HSE06 (partly with r²SCAN force constants) + T-matrix and Boltzmann transport gives As_Hf in monoclinic HfO₂ (defects of charge -1 at 1×10²⁰ cm⁻³, no scattering by free electrons or holes, mean over crystal directions) (remark: the same calculation in r2SCAN missed its lab check on dopants that give free carriers; the defect's scattering is probably a little low; the host's anharmonic force constants fit less well than usual) a lattice thermal conductivity at 300 K (with only the defect's force-constant change) of 11.4 W/(m K). rev-vdW-DF2//r²SCAN+rVV10 predicts that the reaction Hf(CO)2* + 4 F* → Hf vacancy + HfF4(CO)2(g) at a top Hf atom (originally bonded to already come out onto the surface, 6.3 Å from its site, and has 6 F) on fluorinated m-HfO₂(1̄11), F areal density 18.3 × 10¹⁴ cm⁻² (on a reconstructed surface, cell area 1.31 nm²) (remark: not checked against measurements; the surface has many rebuilt forms, and lower ones may exist; the surface is metastable, as it has a lower form) has a desorption energy of the etch product of 2.28 eV. r²SCAN+rVV10 predicts that the reaction SiCl2(g) + H* → SiHCl2* (insertion in a surface bond) at a surface Si atom on H-terminated Si(111) (in-plane supercell area 1.15 nm²) has a zero-point correction to the activation barrier (from the adsorbed state) of 0.00 eV, a zero-point correction to the transition-state energy (relative to the separated reactants) of 0.00 eV, a zero-point correction to the adsorption energy before reaction of 0.00 eV and a zero-point correction to the reaction energy (from the separated reactants to the product) of 0.07 eV. transition-state theory on HSE06-D3(BJ)//r²SCAN+rVV10 gives MoCl5 adsorbed on a full inhibitor layer of HCOOH (bound by HCOOH + OH* → CHO2* + H2O; 4.5 per nm²), less one molecule per cell, on a-Al₂O₃ (7.2 OH/nm²) (in-plane cell area 1.11 nm²) (remark: not checked against measurements; one patch of a glass that a learned potential made; the slab has a lower form; with estimated vibrations) a Arrhenius activation energy of molecular desorption (400 °C) of 1.59 eV, a log10 of the rate constant of molecular desorption in s⁻¹ (250 °C) of 2.1, a log10 of the rate constant of molecular desorption in s⁻¹ (400 °C) of 5.6 and a log10 of the rate constant of molecular desorption in s⁻¹ (550 °C) of 7.7. DFT-r2SCAN predicts that an In atom (bonded to 6 O; 2.83 Å from the defect) at interstitial H (charge -1; as a hydroxyl; nearest metals Zn at 2.5 Å, Zn at 2.6 Å, In at 2.6 Å, In at 2.8 Å and Ga at 2.9 Å) in glassy InGaZnO₄ (remark: such values missed their lab check, which had only other elements; a learned potential made the glass; metals trap two of the electrons, and in HSE06 such forms are almost never as stable as charge +1; includes a lasting rearrangement of the glass) has a quadrupole coupling C_Q of ¹¹⁵In of -177 MHz and a field-gradient asymmetry η of 0.34. DFT-PBEsol predicts that Fe (Im3̄m) (shear plane (001), shear direction [100], remaining stresses zero) has a lowest phonon frequency (over a small supercell's wavevectors without the translations, negative if imaginary, at 17.5% shear strain) of 3.93 THz. r²SCAN+rVV10 predicts that Si2H6 adsorbed on methylated a-SiO₂ slab modeling SiOCH, bearing 2.8 Si-CH₃ groups and 1.4 OH groups per nm² (in-plane cell area 1.45 nm²) (remark: not checked against measurements; one patch of a glass that a learned potential made; the slab may have a lower form) has a molecular adsorption energy (negative if bound) of -0.41 eV. r²SCAN molecular dynamics predicts that the recoil ejection of O from the surface of bare wurtzite ZnO(10-10) (outermost surface O, 3-fold coordinated to Zn, one run after a 7.07 eV kick straight out along the normal, lateral cell area 1.34 nm², 0 K) has a magnetic moment within the O's atomic spheres (at 82.11 fs) of 1.51 μB. r²SCAN with HSE06 band edges gives Taᵢ in Pb₂ZrTiO₆ (R3m) (remark: a lower state may be missing; the guest may have taken a host atom's site; an unsure finite-size correction; such peaks were too low in GaN) an emission peak if radiative (hole capture at charge +4) of 1.81 eV. DFT-HSE06 predicts that a vacancy of Ga next to a vacancy of P in zinc-blende GaP (F-43m) (charge +1, spin 1/2, about Cs symmetry, nucleus: Ga with 4 P at 2.31 to 2.41 Å, 4.48 Å from the atom with the most spin, mean of 2 alike) (remark: the isotropic part lacks core polarization) has a principal ⁶⁹Ga hyperfine value (smallest in size) of -15.9 MHz, a principal ⁶⁹Ga hyperfine value (middle in size) of -16.2 MHz and a principal ⁶⁹Ga hyperfine value (largest in size) of -17.4 MHz. r²SCAN on HSE06 geometries predicts that Cᵢ in β-Si₃N₄ (charge -1, spin 1/2, about Cs symmetry, nucleus: C with 1 N at 1.47 Å and 3 Si at 1.84 to 1.85 Å, part of the defect, 1.47 Å from the atom with the most spin) (remark: in a test radical the isotropic part was over 25% off the all-electron value) has an isotropic ¹³C hyperfine coupling a of -14.8 MHz and an axial ¹³C hyperfine coupling b (A∥ = a + 2b) of -2.47 MHz. rev-vdW-DF2 gives Ru(0001) with H at the transition state for inward diffusion (the most weakly bound atom of an adsorbed layer of 10.5 H atoms/nm² (6 per cell), with the others left on the surface, between its most stable site up to 2.15 Å deep and that 2.15 to 4.3 Å deep) a largest displacement of a host atom (in the cell, from all its H atoms together) of 0.11 Å and a strain energy of the host lattice (in the cell, from all its H atoms together) of 0.45 eV.